{"compound": "amorphous InGaZnO4 with 6.9 OH per nm²", "system": "surface In atom (bonded to 5 O, and to Cl of the adsorbate; 1.2 Å below the adsorbate-free surface's top heavy atom) beside reacted TaCl5 (split into Cl4Ta (on In and O) and Cl (on Ga)), coverage 0.86 per nm²", "method": "HSE06 ΔSCF on r2SCAN+rVV10 geometries", "remark": "its lab check passed, but had no case like this; one small patch, and a learned potential made the glass; the surface is metastable, as it has a lower form; other products may be lower", "core-level In 3d5/2 binding-energy shift (relative to the substrate's own line) [eV]": 0.60}
{"compound": "bare InP(110) surface", "system": "surface In atom (bonded to 2 P, and to 2 O of the adsorbate; 0.2 Å below the adsorbate-free surface's top heavy atom) beside reacted O3 (split into 3 × O (on In and P)), surface concentration Γ = 0.68 nm⁻²", "method": "r2SCAN ΔSCF on r2SCAN+rVV10 geometries", "remark": "its lab check passed, but had no case like this; other products may be lower", "core-level In 3d5/2 binding-energy shift (relative to the substrate's own line) [eV]": 0.40, "initial-state part of the In 3d5/2 shift (relative to the substrate's own line) [eV]": -0.04, "final-state (screening) part of the In 3d5/2 shift (relative to the substrate's own line) [eV]": 0.44}
{"compound": "surface-hydroxylated bixbyite-structured In2O3(111) bearing 3.4 bridge-bonded OH per nm²", "system": "surface In atom (bonded to 5 O, and to O of the adsorbate; 1.7 Å below the adsorbate-free surface's top heavy atom; one of 3 alike) beside the adsorbed product of the step OH* + MeSO3H → O3SMe* + H2O, surface concentration Γ = 0.56 nm⁻²", "method": "HSE06 ΔSCF on r2SCAN+rVV10 geometries", "remark": "its lab check passed, but had no case like this; the product may have lower forms", "core-level In 3d5/2 binding-energy shift (relative to the substrate's own line) [eV]": 0.38}